Within DD-PBE0, α-TcCl3 is found to have a theoretical largest spacing between adjacent energy levels near the Fermi level of 1.789 eV and a theoretical energy of the lowest unoccupied state relative to the highest occupied state of 1.789 eV.
Pb substituting for Ge in MnGaGe in P4/nmm (25% Pb) was studied in SOGGA11, where its electronic density of states near the Fermi level (within about 0.4 eV) equals 0.697 states/eV per atom, its spin polarisation near the Fermi level equals -7.53 %, its cell spin magnetic moment equals 9.22 μ_B and its largest local magnetic moment (spin contribution) equals 2.397 μ_B.
The (11-20) surface of Rb2KAt3 in P-3m1 (7.8 Å film) was studied in hybrid DFT (HSE06), where its mean nearest-neighbour (NN) spacing equals 3.676 angstrom, its film thickness (nucleus to nucleus) equals 5.405 angstrom and its smallest interatomic separation equals 3.566 angstrom.
Ag4Cu intermetallic in P4/nmm, no. 129 was studied in AM05, where its electronic density of states near the Fermi level (within about 0.2 eV) equals 0.281 states/eV per atom.
Within DFT (PBEsol), TaW3N4 in P-6m2 is found to have a lowest optical phonon frequency at Γ (imaginary shown as negative) of 73.11 cm⁻¹.
Sn_In in Li2AgInCl6 (lithium silver indium chloride) in R3, no. 146 (1 in every 4 substituted) was studied in r²SCAN+rVV10, where its theoretical largest spacing between adjacent energy levels near the Fermi level equals 1.419 eV and its theoretical energy of the lowest unoccupied state relative to the highest occupied state equals 0.392 eV.
Within DFT-LDA, the (010) face of Cs2AgNbS4 (cesium silver niobium sulfide) in Fddd, no. 70 (17.6-Å-thick slab) (remark: doubtful: it includes the strain energy of another functional's geometry) is found to have a γ_surf of 0.25 J/m^2.
A neutral Ag vacancy (site 1 of 3) in Ag6Zn6Sn in C2/m (26-atom cell) was studied in r²SCAN+SOC, where its electronic density of states near the Fermi level (within about 0.4 eV) equals 0.274 states/eV per atom.
Within DFT (r2SCAN), the (11-20) face of KTlCl2 (potassium thallium chloride) in R3m, no. 160 (4.3-Å-thick slab) is found to have an E_vac − E_VBM of 5.76 eV.
Within optB86b-vdW, HgTl in Pm-3m (remark: doubtful: it includes the strain energy of another functional's geometry) is found to have a heat of formation of -0.02 eV per atom.
A 2D slab of MgGeF4 in P1, no. 1 (1 layer thick) was studied in rVV10, where its EA equals 1.77 eV.
Neutral V_P (site 4 of 4) in InAl4P4Sb in R3m, no. 160 (40-site supercell) was studied in r²SCANh (remark: doubtful), where its cell spin magnetic moment equals 0.500 μ_B and its largest local magnetic moment (spin contribution) equals 0.063 μ_B.
Within DFT (r2SCAN), La6Ru6Zn2Cd intermetallic in Immm, no. 71 is found to have a ρ of 8.441 g/cm^3, a mean nearest-neighbour (NN) spacing of 2.776 angstrom, a lattice constant a of 5.829 angstrom, a cell parameter along the b axis of 8.464 angstrom, a c of 13.42 angstrom and a mean Zn–neighbor distance (4 nearest neighbors) of 2.690 angstrom.
The (110) surface of wolframite-type ScNbO4 in P2/c (11.0 Å film) was studied in DFT-LDA (remark: doubtful: it includes the strain energy of another functional's geometry), where its γ_surf equals 1.74 J/m^2.
BaSn2O3 in Pca21 was studied in DFT (PBEsol), where its Hill shear modulus equals 18.73 GPa, its modulus of elasticity (Hill average) equals 46.24 GPa and its Hill-averaged Poisson ratio equals 0.234.
Within DFT-LDA, the (100) face of Sc5In2Al intermetallic in I4/mmm, no. 139 (4.5-Å-thick slab) (remark: doubtful: it includes the strain energy of another functional's geometry) is found to have a γ_surf of 1.30 J/m^2.
Cu2CdGeS4 in I-42m was studied in hybrid DFT (HSE06) (remark: doubtful: it includes the strain energy of another functional's geometry), where its heat of formation equals -0.52 eV per atom.
Within DD-RSH-CAM, In_Cd (site 3 of 3) in MgCd5Te6 (magnesium cadmium telluride) in P2, no. 3 (1 in every 10 substituted) is found to have a theoretical largest spacing between adjacent energy levels near the Fermi level of 0.951 eV and a largest local magnetic moment (spin contribution) of 0.197 μ_B.
Within r²SCAN+rVV10, the (110) face of Nb5S2 (niobium sulfide) in I4/mmm, no. 139 (7.1-Å-thick slab) is found to have a γ_surf of 1.88 J/m^2.
The (100) face of Zr4RhGe (zirconium rhodium germanide) in I422, no. 97 (13.1-Å-thick slab) was studied in rev-vdW-DF2, where its work function φ equals 3.42 eV.
Within r²SCAN+rVV10, SnGe3 in P2/m (remark: doubtful: it includes the strain energy of another functional's geometry) is found to have a heat of formation of 0.07 eV per atom.
The (11-20) face of RbScS2 (rubidium scandium sulfide) in R-3m, no. 166 (9.5-Å-thick slab) was studied in HISS, where its EA equals 1.85 eV.
Within DFT (r2SCAN), the (001) face of V2Rh3 intermetallic in Immm, no. 71 (20.6-Å-thick slab) is found to have a work function φ of 4.20 eV.
The (100) face of YMn2B2 (yttrium manganese boride) in I4/mmm, no. 139 (6.9-Å-thick slab) was studied in mBEEF (remark: doubtful: it includes the strain energy of another functional's geometry), where its γ_surf equals 1.83 J/m^2.